When trigonal PdSeS [P-3m1] is calculated with r2SCAN+rVV10, the net moment is 0.0 μB/atom. We ran r2SCAN+D4 on monoclinic VSbO$_{4}$ [P2$_{1}$/m] and found that its net moment is 0.0 μB/atom. We ran r2SCAN+rVV10 on CuHfTaSe₅ [Cmc2₁] and found that its net moment is 0.0 μB/atom. When cubic PtGeSe [P2$_{1}$3] is calculated with r²SCAN, the net moment is 0.0 μB/atom. When C15 ZrMo2 [Fd-3m] is calculated with r²SCAN, the net moment is 0.0 μB/atom. We ran r2SCAN+rVV10 on tetragonal Sc$_{2}$RhBr$_{2}$ [I4/mmm] (remark: the magnetic order is undecided) and found that its net moment is 0.0 μB/atom. We ran r2SCAN+rVV10 on tetragonal LiAuS$_{2}$ [P4$_{2}$/mmc] and found that its net moment is 0.0 μB/atom. When orthorhombic SCl [Aea2] is calculated with r2SCAN+rVV10, the net moment is 0.0 μB/atom. We ran optB86b-vdW on Be(CN)2 [P42nm] and found that its net moment is 0.0 μB/atom. We ran r2SCAN+rVV10 on orthorhombic Y$_{3}$Pb$_{2}$Ge$_{3}$ [Cmcm] and found that its net moment is 0.0 μB/atom. When Pt2Al3 [P-3m1] is calculated with rev-vdW-DF2, the net moment is 0.0 μB/atom. We ran HSE06+D3 on CdS [P63/mmc] and found that its net moment is 0.0 μB/atom.